Calculated properties

Formula & Symmetry & Theory & Result & experimental value \\
\hline
Sr$_{3}$Mn$_{2}$HfO$_{9}$ & P-3m1 & r2SCAN+U & effective mass of holes in the a–b plane 2.1 m₀; hole effective mass along [001] 2.2 m₀ & - \\
C12H12NaO12Tb & C2221 & r2SCAN+rVV10 & hole effective mass along [001] 1.0 m₀ & - \\
PbPu(BO$_{3}$)$_{2}$ & R-3 & r2SCAN & effective mass of holes in the a–b plane 6.0 m₀; hole effective mass along [001] 10 m₀ & - \\
C9H11BrN2O3 & P-1 & r2SCAN+rVV10 & effective hole mass parallel to a 2.5 m₀; effective mass of holes in a direction inclined at 13° to [01−1] 9.2 m₀; effective hole mass at 21 degrees from the direction perpendicular to the a–c plane 16 m₀ & - \\
Ba$_{3}$CrO$_{5}$ & I4/mcm & r2SCAN+U & effective mass of holes in the a–b plane 23 m₀; hole effective mass along [001] 16 m₀ & - \\
K$_{2}$Ge$_{3}$Cl$_{8}$ & C2/m & r2SCAN+rVV10 & hole effective mass along the b axis 2.2 m₀; hole effective mass m$_{h}$* at 3° from [001] 7.4 m₀; hole mass 3° off the bc-plane normal 21 m₀ & - \\
Cs$_{2}$AgF$_{4}$ & Cmce & r2SCAN & hole effective mass along the b axis 0.89 m₀; hole effective mass along [001] 0.89 m₀ & - \\
ordered Ga$_{0.25}$Al$_{1.75}$O$_{3}$ & R-3 & r2SCAN & effective mass of holes in the a–b plane 4.4 m₀; hole effective mass along [001] 4.0 m₀ & - \\
C$_{18}$H$_{22}$N$_{2}$O$_{6}$ & C2 & r2SCAN+rVV10 & hole effective mass along the b axis 2.5 m₀; effective hole mass parallel to a 3.3 m₀; hole effective mass m$_{h}$* normal to the (001) plane 20 m₀ & - \\
ordered Cs$_{1.5}$Na$_{0.5}$Te & Ibam & r2SCAN+rVV10 & hole effective mass along [001] 1.0 m₀; effective hole mass parallel to a 3.2 m₀; hole effective mass along the b axis 36 m₀ & - \\
VPO4 & P63mc & r2SCAN+U & effective mass of holes in the a–b plane 3.5 m₀; hole effective mass along [001] 3.6 m₀ & - \\
Bi$_{2}$MoO$_{6}$ & Pbca & r2SCAN & hole effective mass along the b axis 2.3 m₀; effective hole mass parallel to a 2.7 m₀; hole effective mass along [001] 3.1 m₀ & - \\
LiLa2NbO6 & P21/c & r2SCAN & hole effective mass m$_{h}$* at 15° from [001] 3.2 m₀; hole effective mass along the b axis 4.6 m₀; hole mass 15° off the bc-plane normal 6.0 m₀ & - \\
CuZnP2O7 & C2 & r2SCAN & effective mass of holes in a direction inclined at 8° to [10−1] 5.0 m₀; hole effective mass m$_{h}$* at 21° from the (001) normal 19 m₀; hole effective mass along the b axis 21 m₀ & - \\
Zn$_{2}$VO$_{4}$ & P4$_{1}$22 & r2SCAN+U & effective mass of holes in the a–b plane 6.7 m₀; hole effective mass along [001] 14 m₀ & - \\
C$_{18}$H$_{14}$N$_{4}$ & P-1 & r2SCAN+rVV10 & effective hole mass along a direction 12° from the a axis 0.95 m₀; effective mass of holes in a direction inclined at 19° to [1−10] 4.3 m₀; hole effective mass m$_{h}$* at 17° from the (001) normal 14 m₀ & - \\
Na$_{2}$PbNiCl$_{6}$ & R3 & r2SCAN+U+rVV10 & effective mass of holes in the a–b plane 2.3 m₀; hole effective mass along [001] 2.6 m₀ & - \\
rubidium copper trichloride (RbCuCl$_{3}$) & C2/c & r2SCAN & hole effective mass m$_{h}$* at 9° from [001] 11 m₀; hole mass 9° off the bc-plane normal 19 m₀; hole effective mass along the b axis 40 m₀ & - \\
Cs$_{2}$Ba$_{2}$PuO$_{6}$ & C2/m & r2SCAN & hole effective mass along the b axis 18 m₀; effective hole mass along a direction 12° from the a axis 21 m₀; hole effective mass m$_{h}$* at 12° from the (001) normal 29 m₀ & - \\
NaRaPO$_{4}$ & P3m1 & r2SCAN & effective mass of holes in the a–b plane 2.4 m₀; hole effective mass along [001] 29 m₀ & - \\
Rb5N2I4 & P2/m & r2SCAN+rVV10 & effective hole mass along a direction 3° from the a axis 18 m₀; hole effective mass m$_{h}$* at 3° from the (001) normal 26 m₀ & - \\
KScPuBr6 & P-31c & r2SCAN+rVV10 & effective mass of holes in the a–b plane 18 m₀ & - \\
CsO2 & C2/m & r2SCAN & hole mass 3° off the bc-plane normal 3.1 m₀; hole effective mass m$_{h}$* at 3° from [001] 7.3 m₀; hole effective mass along the b axis 8.4 m₀ & - \\
CsTlTcF$_{6}$ & P4$_{2}$nm & r2SCAN & effective mass of holes in the a–b plane 44 m₀; hole effective mass along [001] 23 m₀ & - \\
germanium monotelluride (GeTe) & Cmcm & r2SCAN+rVV10 & hole effective mass along [001] 0.045 m₀; effective hole mass parallel to a 0.058 m₀; hole effective mass along the b axis 1.8 m₀ & GeTe (R3m): hole mass 0.3 m_e (2e+20 carriers per cm³, density-of-states) \\
barium gallate (BaGa$_{2}$O$_{4}$) & P6$_{3}$22 & r2SCAN & effective mass of holes in the a–b plane 18 m₀; hole effective mass along [001] 2.8 m₀ & - \\
NH$_{4}$B$_{3}$H$_{8}$ & Cmcm & r2SCAN+rVV10 & hole effective mass along [001] 1.5 m₀; effective hole mass parallel to a 2.1 m₀; hole effective mass along the b axis 7.3 m₀ & - \\
Sr$_{3}$Ti$_{2}$O$_{5}$F$_{4}$ & I4/mmm & r2SCAN & effective mass of holes in the a–b plane 0.97 m₀ & - \\
InV$_{3}$O$_{8}$ & P1 & r2SCAN+U & effective hole mass at 18 degrees from the direction perpendicular to the a–c plane 1.9 m₀; effective hole mass along a direction 6° from the a axis 2.7 m₀; hole effective mass m$_{h}$* normal to the (001) plane 36 m₀ & - \\
Y2CoMnO6 & P21/c & r2SCAN+U & hole effective mass m$_{h}$* at 16° from [001] 2.8 m₀; hole effective mass along the b axis 3.6 m₀; hole mass 16° off the bc-plane normal 4.0 m₀ & - \\
C$_{9}$H$_{6}$FNO$_{3}$S & P-1 & r2SCAN+rVV10 & hole mass m$_{h}$ at 3° off the b-axis 2.6 m₀; effective hole mass along a direction 8° from the a axis 9.4 m₀; hole effective mass m$_{h}$* at 5° from the (001) normal 43 m₀ & - \\
InPSeS3 & P1 & r2SCAN+rVV10 & effective mass of holes in a direction inclined at 7° to [101] 0.64 m₀; effective mass of holes in a direction inclined at 9° to [1−1−1] 0.86 m₀; effective hole mass at 22 degrees from the direction perpendicular to the a–c plane 1.6 m₀ & - \\